1. Li5SbO5 (C2/m): r2SCAN+rVV10 EST (electron) 0.10 eV, depth of the electron polaron state below the conduction band minimum 1.72 eV, electron self-trapping energy at a metal or metalloid site 0.10 eV